Simulation summary

Formula & Symmetry & Case & Theory & Result \\
\hline
Hf$_{2}$TiC$_{3}$ & I4/mmm & - & DFT-PBEsol & DOS within ~0.2 eV of E$_{F}$ 0.140 states/eV per atom; polycrystalline shear modulus in the Voigt-Reuss-Hill approximation 185.2 GPa; Hill Young's modulus E$_{H}$ 445.4 GPa; single-crystal elastic constant C11 494.0 GPa; single-crystal elastic constant C12 147.3 GPa; single-crystal elastic constant C13 105.2 GPa \\
rock-salt ScN & Fm-3m & +4.5% uniaxial strain along [111] & DFT-PBEsol & DOS within ~0.2 eV of E$_{F}$ 0.033 states/eV per atom; total energy per atom referenced to zero strain 27.82 meV atom⁻¹; uniaxial stress (tension positive) 18.06 GPa \\
BaSrMg4 & Imm2 & - & HISS & DOS within ~0.2 eV of E$_{F}$ 0.679 states/eV per atom \\
In$_{3}$B$_{2}$AsSb$_{4}$ & R3m & - & DFT-PBEsol & DOS within ~0.2 eV of E$_{F}$ 0.170 states/eV per atom \\